Ga substituting for Sn in SnGe4 in I41/a (1 in 6) was studied in HSE06, where its density of states within about 0.4 eV of the Fermi level equals 0.134 states/eV per atom.

Within rVV10, a sheet of ZrP2O6F2 in P-3m1 (1 layer) is found to have a theoretical smallest direct gap of 4.195 eV.

Within HSE06, majindeite (Mo<sub>3</sub>Mg<sub>2</sub>O<sub>8</sub>) (remark: doubtful: a label or description may not fit the structure that was computed) is found to have a theoretical widest gap near the Fermi level of 1.914 eV and a theoretical gap between filled and empty levels of 1.914 eV.

the (001) CoCr<sub>3</sub> surface in Cmcm (6.0 Å slab) was studied in r2SCAN (remark: doubtful), where its net magnetic moment equals 0.77 μB per atom.

A neutral vacant tungsten site (VW) (site 1 of 3) in Mo<sub>2</sub>W<sub>4</sub>C<sub>3</sub> in Cm (27-site supercell, all Δμ = 0 relative to the elemental phases) was studied in MS-PBEl (remark: doubtful: it includes the strain energy of another functional's geometry), where its formation energy equals 1.73 eV.

Within PBEsol, the (100) AuSc<sub>3</sub>O<sub>6</sub> surface in P-1 (9.6 Å slab) is found to have a surface energy of 1.39 J/m².

RhSrKH<sub>6</sub> in F-43m was studied in HSE06, where its theoretical widest gap near the Fermi level equals 4.409 eV and its theoretical gap between filled and empty levels equals 4.409 eV.

the (100) Ga<sub>4</sub>YMg<sub>2</sub> surface in C2/c (8.1 Å slab) was studied in PBEsol, where its surface energy equals 1.02 J/m².

Within PBEsol, V<sub>3</sub>Ta<sub>2</sub>Hf<sub>2</sub>C<sub>7</sub> in R-3m is found to have an elastic constant C33 of 535.3 GPa, an elastic constant C44 of 229.9 GPa and a Poisson's ratio (Hill average) of 0.220.

BiAs<sub>2</sub>SbSe<sub>2</sub>Te<sub>4</sub> in Pm was studied in rev-vdW-DF2, where its formation energy equals -0.10 eV per atom.

Ta substituting for Ti (14-fold site) in Ti6Ga2C in P-62m (1 in 18) was studied in PET-OMAD-S (machine-learned potential), where its substitution energy equals 0.19 eV.

Sr2Pd4Zn5 in Fmmm was studied in r2SCAN, where its lattice constant a equals 5.514 Å, its lattice constant b equals 9.793 Å and its lattice constant c equals 15.89 Å.